TiAl3-type Pd₃In, under 7.5 GPa | PET-OMat-S (machine-learned potential) | softest optical mode frequency at q = 0 (negative if unstable) 139.2 cm-1
L12 TiIr₃ (#221), under 5 GPa | hybrid DFT (HSE06) | softest optical mode frequency at q = 0 (negative if unstable) 138.1 cm-1